DFT results

Crystal; Symmetry; System; Functional; Remark; Result
TiPdSi(110) surface; Pnma; 8.0 Å thick; DFT (PBEsol); -; work function 4.1 eV
SnZnTe2; -; neutral Te vacancy (next to 3 Sn) in a sheet, 36-atom cell; HSE06 hybrid DFT; -; "computed widest gap near the Fermi level 0.709 eV; computed gap between filled and empty levels 0.709 eV"
galena (PbS); Fm-3m; Ge substituting for S, 1 in 16; DFT-LDA; doubtful; "net spin moment of the cell 0.198 μB; largest spin moment on one atom 0.022 μB"
Sn2SiGe2; C2/m; (110) surface, 9.7 Å film; r2SCAN meta-GGA; doubtful; density of states within about 0.2 eV of the Fermi level 0.444 states/eV per atom
VPt3; P63/mmc; substitutional Cu on the Pt site (Cu_Pt), 1 in every 18 substituted; r2SCAN meta-GGA; -; "density of states within about 0.4 eV of the Fermi level 0.817 states/eV per atom; spin polarisation near the Fermi level 45.20 %; net spin moment of the cell 7.226 μB; largest spin moment on one atom 1.413 μB"
MnSnIn4S8; R3m; neutral In vacancy (V_In) (6-fold site), 28-atom supercell, referenced to the pure elements; DFT-LDA; "not the ground state; doubtful: it includes the strain energy of another functional's geometry"; formation energy 2.5 eV
Sc3Si5; P31m; neutral H interstitial, 24-atom cell; r2SCAN meta-GGA; -; largest shift of a host atom 0.168 Å
Sr2ScBiO6; P21/c; substitutional Y on the Sr site (Y_Sr), 1 in every 8 substituted; r2SCAN+rVV10+SOC; doubtful: it includes the strain energy of another functional's geometry; substitution energy -1.2 eV
Ca2MgZn4Al3; P-4m2; neutral Zn vacancy (V_Zn) (site 1 of 3), simulation box of 30 atoms; r2SCAN meta-GGA; -; "mean outward shift of the defect site's first shell of neighbours -0.700 Å; largest shift of a host atom 0.701 Å"
V10CuAu; C2/m; -; HISS+SOC; -; density of states within about 0.4 eV of the Fermi level 0.595 states/eV per atom
BaCu2Al; R-3m; (10-10) surface, 12.3 Å film; HSE06 hybrid DFT; doubtful; density of states within about 0.2 eV of the Fermi level 0.408 states/eV per atom
Sc3PdAl3Si2; P31m; As substituting for Si, 1 in 6; AM05; doubtful: the average over energy may be far from the value at the Fermi level itself, and can even change the other way; density of states within about 0.4 eV of the Fermi level 0.458 states/eV per atom
NbFe; Pm-3m; -; DFT-LDA; -; "density of states within about 0.4 eV of the Fermi level 1.088 states/eV per atom; spin polarisation near the Fermi level 43.41 %; largest spin moment on one atom 1.098 μB"
LaScO3(11-20) surface; P-6m2; 11.9 Å thick; HSE06 hybrid DFT; -; electron affinity 3.8 eV
Mg6ZnIn2; P-62m; neutral In vacancy, 27-atom cell, from the pure elements; HSE06 hybrid DFT; doubtful: it includes the strain energy of another functional's geometry; formation energy 1.1 eV
ordered Sn0.25Ge0.75Se2; C2; substitutional I on the Se site (I_Se) (site 4 of 4), 1 in every 24 substituted; HSE06 hybrid DFT; -; substitution energy 1.2 eV
ZrAuGe2; P4/nmm; Si substituting for Ge (next to 4 Ge and 4 Zr), 1 in 16; AM05; doubtful: it includes the strain energy of another functional's geometry; substitution energy 0.0 eV
Sr3Lu4O9; R3; substitutional Ti on the Lu site (Ti_Lu) (site 3 of 4), 1 in every 8 substituted; r2SCAN meta-GGA; -; substitution energy 2.2 eV
Rb5H3Cl2(100) surface; C2/m; 18.7 Å thick; r2SCAN+D3(BJ)-ATM+SOC; doubtful: it includes the strain energy of another functional's geometry; surface energy 0.3 J/m2
Nb2Se3; P3m1; free-standing 2D crystal, 3 layers thick; HSE06+D3(BJ); doubtful; work function 5.3 eV
Ag4Si; Cc; -; DFT (PBEsol); -; density of states within about 0.4 eV of the Fermi level 0.146 states/eV per atom
Ta2WMn(001) surface; Pmma; 8.8 Å thick; r2SCAN meta-GGA; -; surface energy 3.2 J/m2
Ta5W4Al; P4/mmm; (110) surface, 4.6 Å film; r2SCAN meta-GGA; -; density of states within about 0.2 eV of the Fermi level 1.168 states/eV per atom
WTi2Si2C5; R3m; -; r2SCAN+SOC; doubtful: the average over energy may be far from the value at the Fermi level itself, and can even change the other way; density of states within about 0.4 eV of the Fermi level 0.259 states/eV per atom
Zn2HgS3; Cmc21; -; HSE06 hybrid DFT; -; bulk modulus 69 GPa
GeTe2(110) surface; I-42d; 20.5 Å thick; DFT (PBEsol); -; electron affinity 4.7 eV
AgCu2GaS4; I-42m; substitutional P on the S site (P_S), 1 in every 16 substituted; DFT (PBEsol); -; density of states within about 0.4 eV of the Fermi level 0.560 states/eV per atom
Nb11W; Immm; neutral Nb vacancy (V_Nb) (site 4 of 5), simulation box of 36 atoms; DFT (PBEsol); -; density of states within about 0.4 eV of the Fermi level 1.242 states/eV per atom
HfAgZn14; Amm2; neutral Zn vacancy (V_Zn) (next to 1 Ag, 1 Hf and 12 Zn), simulation box of 32 atoms; OFR2; -; density of states within about 0.4 eV of the Fermi level 0.316 states/eV per atom
La4GeAs2; I-42d; substitutional Cu on the Ge site (Cu_Ge), 1 in every 4 substituted; r2SCAN meta-GGA; -; density of states within about 0.4 eV of the Fermi level 0.819 states/eV per atom
ordered In0.875Ga0.125Se; Cm; free-standing 2D crystal, 2 layers thick; DFT-LDA; doubtful; electron affinity 4.8 eV
ordered Sc0.2In0.8N; Cm; -; r2SCAN meta-GGA; -; volume 15 Å³/atom